First-principles data

When a single Ta adatom on monolayer WS2 is calculated with r2SCAN+rVV10 (remark: the adatom is metastable, as it's lower once it enters or rearranges the surface), the adatom–S bond length (shortest) at the most stable site is 2.39 Å, the perpendicular height over the clean surface's highest atom, in the most favorable site is 1.53 Å, the Bader charge at the most stable site is 0.92 e and the absolute Hirshfeld spin moment of the adatom at its most stable site is 2.85 Bohr magnetons.